{"formula": "tetragonal Ga2AlN3", "sg": "I-4m2", "case": "neutral Ga on the Al site, 30-atom cell, from the pure elements", "xc": "PBE", "remark": "doubtful: it includes the strain energy of another functional's geometry", "formation energy [eV]": 2.05}
{"formula": "rhombohedral Ca3La3Pb2", "sg": "R-3m", "case": "neutral vacant Pb site (site 2 of 2), 32-atom cell, from the pure elements", "xc": "PBEsol", "formation energy [eV]": 3.26}